First-principles data

HSE06 hybrid DFT run on monoclinic Al₇GaLa₂₄O₄₈ in Cm finished: V/N = 15.5 Å^3/atom
the study of a defect (r²SCAN, along one configuration coordinate) run on orthorhombic perovskite lead zirconate in Pbam, Hf-for-Zr substitution (HfZr) finished: full width at half height of the defect luminescence band at 300 K = 0.54 eV, Huang-Rhys factor of the defect = 18.6
RPA, on RPBE's structures run on Pd7TlGe2 in I4/mmm, (001) surface finished: hydrogen adsorption energy in the random phase approximation = -0.43 eV, CO adsorption energy (RPA) = -1.12 eV, RPA relative adsorption energy Ead(H) − Ead(CO) = 0.70 eV
HSE06 hybrid DFT run on Mg4Ga2N in I41/amd finished: calculated band gap Eg = 0.00 eV